Computed values

crystal & symmetry & theory & remark & volume [Å³/atom] \\
\hline
Np2Pt2In & P4/mbm & PBEsol & not the ground state & 21.3 \\
Fe2AsTe & P63/mmc & MS0 & - & 15.7 \\